First-principles data

Within DFT-r2SCAN, ScRu<sub>2</sub>GaC in Cmcm is found to have a real dielectric function ε<sub>1</sub>(633 nm) of 4.2 and an imaginary part of the dielectric function at 633 nm of 23. CoSnAs in P2<sub>1</sub>/c was studied in DFT-r2SCAN, where its real dielectric function ε<sub>1</sub>(633 nm) equals 7.9 and its imaginary part of the dielectric function at 633 nm equals 28. Au<sub>3</sub>SnBi<sub>3</sub> in R-3 was studied in r2SCAN+rVV10, where its real dielectric function ε<sub>1</sub>(633 nm) equals -13 and its imaginary part of the dielectric function at 633 nm equals 29. Ti4GeC2S in P-6m2 was studied in DFT-r2SCAN, where its real dielectric function ε<sub>1</sub>(633 nm) equals 0.08 and its imaginary part of the dielectric function at 633 nm equals 19. Bi₂ZnSr in I4/mmm was studied in r2SCAN+rVV10, where its real dielectric function ε<sub>1</sub>(633 nm) equals 11 and its imaginary part of the dielectric function at 633 nm equals 8.5. HfPtZn2 in F-43m was studied in DFT-r2SCAN, where its real dielectric function ε<sub>1</sub>(633 nm) equals -5.2 and its imaginary part of the dielectric function at 633 nm equals 16. Within DFT-r2SCAN, TaNi2B2 in Cmc21 is found to have a real dielectric function ε<sub>1</sub>(633 nm) of -1.1 and an imaginary part of the dielectric function at 633 nm of 22. CrMnNi<sub>4</sub>Sn<sub>2</sub> in R-3m was studied in DFT-r2SCAN, where its real dielectric function ε<sub>1</sub>(633 nm) equals -0.37 and its imaginary part of the dielectric function at 633 nm equals 15. Within r2SCAN+rVV10, La<sub>6</sub>SeBr<sub>8</sub> in R-3 is found to have a real dielectric function ε<sub>1</sub>(633 nm) of 1.3 and an imaginary part of the dielectric function at 633 nm of 11. BiMg<sub>2</sub>IrO<sub>8</sub> in Cmmm was studied in DFT-r2SCAN, where its real dielectric function ε<sub>1</sub>(633 nm) equals 6.7 and its imaginary part of the dielectric function at 633 nm equals 13. Within DFT-r2SCAN, BaLa2MgRu in P4/mmm is found to have a real dielectric function ε<sub>1</sub>(633 nm) of -4.3 and an imaginary part of the dielectric function at 633 nm of 15. Within DFT-r2SCAN, V<sub>4</sub>Ru<sub>5</sub>Cu in P4/mmm is found to have a real dielectric function ε<sub>1</sub>(633 nm) of 11 and an imaginary part of the dielectric function at 633 nm of 45. Within DFT-r2SCAN, Zn<sub>2</sub>In<sub>2</sub>Sn in P4/mbm is found to have a real dielectric function ε<sub>1</sub>(633 nm) of -42 and an imaginary part of the dielectric function at 633 nm of 19. V<sub>2</sub>CrB<sub>2</sub> in P4/mbm was studied in DFT-r2SCAN, where its real dielectric function ε<sub>1</sub>(633 nm) equals 4.4 and its imaginary part of the dielectric function at 633 nm equals 25. Within DFT-r2SCAN, Zr<sub>3</sub>Pd<sub>2</sub>Pt in P2<sub>1</sub>/m is found to have a real dielectric function ε<sub>1</sub>(633 nm) of -2.3 and an imaginary part of the dielectric function at 633 nm of 20. Zr5Au4In in P4/mmm was studied in DFT-r2SCAN, where its real dielectric function ε<sub>1</sub>(633 nm) equals -4.3 and its imaginary part of the dielectric function at 633 nm equals 12. Within DFT-r2SCAN, Zr4PdGa in I422 is found to have a real dielectric function ε<sub>1</sub>(633 nm) of -7.2 and an imaginary part of the dielectric function at 633 nm of 17. Mg<sub>2</sub>ZrCo in P4mm was studied in DFT-r2SCAN, where its real dielectric function ε<sub>1</sub>(633 nm) equals 0.47 and its imaginary part of the dielectric function at 633 nm equals 21. Ca<sub>2</sub>Cu<sub>2</sub>Ga<sub>3</sub> in C2/m was studied in DFT-r2SCAN, where its real dielectric function ε<sub>1</sub>(633 nm) equals -6.5 and its imaginary part of the dielectric function at 633 nm equals 22. Within DFT-r2SCAN, La<sub>3</sub>IrPt in C2/m is found to have a real dielectric function ε<sub>1</sub>(633 nm) of -0.22 and an imaginary part of the dielectric function at 633 nm of 11. Ca<sub>3</sub>Rh<sub>3</sub>Ge<sub>8</sub> in C2/m was studied in DFT-r2SCAN, where its real dielectric function ε<sub>1</sub>(633 nm) equals -0.92 and its imaginary part of the dielectric function at 633 nm equals 22. Within DFT-r2SCAN, BaMg<sub>6</sub>Sn<sub>6</sub> in Immm is found to have a real dielectric function ε<sub>1</sub>(633 nm) of -2.3 and an imaginary part of the dielectric function at 633 nm of 32. Ag4ZnGa5 in C2/m was studied in DFT-r2SCAN, where its real dielectric function ε<sub>1</sub>(633 nm) equals -25 and its imaginary part of the dielectric function at 633 nm equals 20. Within DFT-r2SCAN, TaSn<sub>2</sub> in I4/mcm is found to have a real dielectric function ε<sub>1</sub>(633 nm) of 2.4 and an imaginary part of the dielectric function at 633 nm of 19.